First-principles data

According to DFT (PBEsol), Al₃Co₄ [I4/mmm] has a V/N of 11.8 Å³ per atom.